Calculated properties

Task: estimate the r2SCAN shifted to the HSE06 gap + SOC result for WMoTe₃Se (#156).
Answer: n(E ⊥ c) at 589 nm 4.65 and refractive index for 589 nm light polarised parallel to the c-axis 3.82